Computed values

DD-PBE0 on HSE06 geometries predicts that a Sc-for-Ga substitution neighboring an As-for-N substitution in wurtzite gallium nitride (charge +2, spin 1, about Cs symmetry, nucleus: N with 4 Ga at 1.91 to 1.97 Å, 3.23 Å from the atom with the most spin, mean of 4 alike) has a ¹⁴N Fermi contact hyperfine constant of 3.24 MHz, an axial part b of the ¹⁴N hyperfine interaction (A∥ = a_iso + 2b) of 2.61 MHz, a ¹⁴N NQCC of -0.48 MHz and a N↑ − N↓ in the atom's Voronoi cell of 0.099 electrons.
hybrid DFT (HSE06) gives a Zr-for-Al substitution neighboring a Ca-for-Al substitution in wurtzite aluminum nitride [No. 186] (charge -1, spin 1/2, about Cs symmetry, nucleus: N with 2 Al at 1.81 Å, 1 Zr at 2.09 Å and 1 Ca at 2.21 Å, 2.09 Å from the atom with the most spin) a ¹⁴N Fermi contact hyperfine constant of -0.95 MHz, an axial part b of the ¹⁴N hyperfine interaction (A∥ = a_iso + 2b) of 1.78 MHz, a ¹⁴N NQCC of -1.08 MHz, an EFG asymmetry parameter η of 0.69, a N↑ − N↓ in the atom's Voronoi cell of 0.050 electrons and a l = 1 component of the spin population in the atom's PAW sphere of 0.012 electrons.
r2SCAN on HSE06 geometries gives a vanadium-for-Si substitution in β-silicon nitride (charge 0, spin 1/2, about Cs symmetry, nucleus: N with 2 Si at 1.72 Å and 1 V at 1.87 Å, 1.87 Å from the atom with the most spin) (remark: in a test radical the isotropic part was over 25% off the all-electron value) a ¹⁴N Fermi contact hyperfine constant of -2.54 MHz and an axial part b of the ¹⁴N hyperfine interaction (A∥ = a_iso + 2b) of 1.82 MHz.
PBEsol on HSE06 geometries predicts that N on B's site next to N on B's site in h-BN [P63/mmc] (at the measured lattice, charge -1, spin 1/2, about C1 symmetry, nucleus: N with 2 N at 1.42 Å, part of the defect and with the most spin) (remark: a lower, rearranged state exists) has a ¹⁴N Fermi contact hyperfine constant of 30.8 MHz, an axial part b of the ¹⁴N hyperfine interaction (A∥ = a_iso + 2b) of 27.9 MHz, a ¹⁴N NQCC of 4.83 MHz and a N↑ − N↓ in the atom's Voronoi cell of 0.467 electrons.